At the r²SCAN+rVV10 level, K4Sr28Sn11Bi28 intermetallic (P23) (temperature: 100) shows a lattice thermal conductivity along [001] at 100 K obtained by solving the BTE with r2SCAN force constants of 0.61 W/m-K.